{"compound": "orthorhombic Al5As4Sb", "space_group": "Imm2", "method": "r²SCAN", "average electron effective mass [mₑ]": 0.32}
{"compound": "monoclinic Sr2ZnO2I2", "space_group": "C2/m", "method": "HLE16", "average electron effective mass [mₑ]": 0.47}
{"compound": "trigonal LiAlS2 (lithium aluminum disulfide)", "space_group": "P3m1", "method": "LDA", "average electron effective mass [mₑ]": 0.56}
{"compound": "tetragonal RbHgF", "space_group": "P4/nmm", "method": "LMBJ", "average electron effective mass [mₑ]": 0.25}
{"compound": "tetragonal Ga2MoWO8F2", "space_group": "P-4m2", "method": "EV93", "average electron effective mass [mₑ]": 1.66}
{"compound": "hexagonal RbAlSi", "space_group": "P6_3/mmc", "method": "PBEsol+SOC", "remark": "doubtful: the gap is so narrow that the bands may be inverted", "average electron effective mass [mₑ]": 0.23}
{"compound": "tetragonal Cs2TeF4Br2", "space_group": "I4/mmm", "method": "r²SCAN", "remark": "doubtful", "average electron effective mass [mₑ]": 0.81}
{"compound": "monoclinic K2TlGaSe6", "space_group": "Cm", "method": "TPSS", "remark": "doubtful", "average electron effective mass [mₑ]": 0.42}
{"compound": "tetragonal Fr2AgBiBr5Cl", "space_group": "I4mm", "method": "PBEsol", "average electron effective mass [mₑ]": 0.29}
{"compound": "BaSrCl4", "space_group": "P4/mmm", "system": "1 + 1 superlattice", "method": "PBEsol", "remark": "doubtful: two programs disagree under PBEsol", "average electron effective mass [mₑ]": 0.51}
{"compound": "monoclinic Cs2Ga2SeTe3", "space_group": "C2", "method": "PBEsol", "average electron effective mass [mₑ]": 0.34}
{"compound": "monoclinic KLu2TaO6", "space_group": "C2/m", "method": "PBEsol", "average electron effective mass [mₑ]": 1.36}